Calculated properties

crystal & system & theory & remark & shortest Co-Co distance within the cluster [Å] & shortest distance to a surface N atom [Å] & net Bader charge on the cluster [e] & net Hirshfeld spin moment on the cluster [μB] & adhesion energy against the free cluster frozen in this shape (positive if bound) [eV] \\
\hline
Co_3 adsorbed on Si(100)-(2×1) with every dimer terminated as NH2–Si–Si–H and all NH2 ends on the same side of the row & lowest form found, including any reaction with the surface & r2SCAN+rVV10 & may include a change of the surface itself; an atom lies within the surface; it reacts with the surface, and a lower structure may well be missing & 2.67 & 2.08 & -0.61 & 2.8 & 8.54 \\